[r2SCAN] Al4NiSr(001) surface (space group Pmma, No. 51), nonmagnetic calculation: E_vac − EF = 2.71 eV